Calculated properties

According to DFT (PBEsol), the (110) surface plane of AcIn$_{3}$ in Pm$\bar{3}$m has a work function of 3.6 eV.